Simulation summary

SevenNet-l3i5 (machine-learned potential) run on orthorhombic Pb4SnTe5 (Immm) (remark: without LO-TO splitting) finished: ω_max(Γ) = 113 cm-1
r²SCAN run on triclinic Ag3Br2Cl2 (P-1), I dopant on a Br site (I_Br), 1 out of 10 finished: lattice parameter along the a axis = 4.048 angstrom, lattice constant b = 6.579 angstrom, c lattice constant = 6.769 angstrom, mean distance between the dopant and its 4 nearest neighbours = 2.883 angstrom, volume change per atom = 1.087 %
PET-OMAD-S (machine-learned potential) run on tetragonal BaPd2GaSb (P4/nmm) finished: frequency of the lowest Γ-point optical mode (negative values denote imaginary frequencies) = 19.65 cm-1
r2SCAN+D3(BJ) run on tetragonal CaY2O2 (I4/mmm), (100)-oriented surface, 3.9 Å thick finished: workfunction = 2.82 eV
PBEsol+SOC run on tetragonal FeCoNi8 (P4/m) finished: magnetization M = 0.92 μB per atom
vdW-DF-C09 run on Hf6Fe5Rh (C2/m), Co substituting for Fe (site 2 of 3), 1 in 10 finished: DOS within ~0.4 eV of E_F = 0.667 states/eV per atom, spin polarization near E_F = 21.78 %, net spin magnetisation per cell = 2.812 Bohr magnetons, maximum local spin moment = 0.805 Bohr magnetons
PBEsol run on rhombohedral NbCo3 (R-3m), (0001)-oriented surface, 14.4 Å thick finished: workfunction = 4.91 eV
HSE06 run on cubic MgScCuZn (F-43m), neutral antisite Mg on the Cu sublattice (Mg_Cu), relative to the pure elements, supercell of 32 atoms (remark: doubtful: it includes the strain energy of another functional's geometry) finished: E_f = 0.67 eV
BEEF-vdW run on CaTiSb2 (R-3m), Hf substituting for Ti, 14.3% Hf finished: DOS within ~0.4 eV of E_F = 0.486 states/eV per atom
PBEsol run on V8Pt, (101) film, approximately 11 Å thick, {310} in cubic notation, with niobium replacing the outermost vanadium finished: workfunction = 3.71 eV
MACE-MPA-0 (machine-learned potential) run on trigonal InAl2P3 (P3m1), neutral Al-site vacancy (V_Al) (site 2 of 4), relative to the pure elements, supercell of 48 atoms finished: E_f = 3.95 eV
LDA run on monoclinic RbKSe5 (Cm), neutral Rb-site vacancy (V_Rb), 28-atom simulation cell finished: calculated largest spacing between adjacent energy levels near the Fermi level = 0.775 eV, calculated ε(lowest unoccupied) − ε(highest occupied) = 0.000 eV